Formula, System, Functional, Remark, Result
"hydroxylated α-cristobalite SiO₂(101) (single silanols, 4.9 OH/nm²)", "O atom (in C9H24N3O3Zr; bonded to O and C; accepting 2 H bonds from O) of the adsorbed product of the step O-Zr(NEtMe)3* + O3 → O-Zr(NEtMe)2(NMeCHMe-OOOH)* (earlier: Zr(NEtMe)4 binds at O-H and loses NEtMe as HNEtMe), adsorbate coverage of 0.61 per nm²", HSE06 ΔSCF on r2SCAN+rVV10 geometries, "its lab check passed, but had no case like this; the product may have lower forms; less sure, as electrons probably drifted into a level that the hole pulls down", "O 1s binding energy (referenced to the vacuum level of the adsorbate-free surface, calibrated to one measured line) 538.62 eV; O 1s binding energy shift relative to the substrate peak 0.67 eV"
bare monoclinic HfO2(001), "surface O atom (bonded to 2 Hf, and to C of the adsorbate; 0.1 Å above the adsorbate-free surface's top heavy atom; O-Hf 2.17 to 2.30 Å, O-adsorbate C 1.31 Å) beside reacted hexafluorobutadiene (split into C4F4 (on Hf and O) and 2 × F (on Hf)), coverage 0.95 per nm²", r2SCAN ΔSCF on r2SCAN+rVV10 geometries, "its lab check passed, but had no case like this; the surface is metastable, as it has a lower form; other products may be lower", "O 1s binding energy (referenced to the vacuum level of the adsorbate-free surface, calibrated to one measured line) 538.05 eV; O 1s binding energy shift relative to the substrate peak 2.01 eV; initial-state part of BE(O 1s) − BE(substrate O 1s) 1.02 eV; final-state component of the O 1s CLS (referenced to the substrate line) 0.99 eV"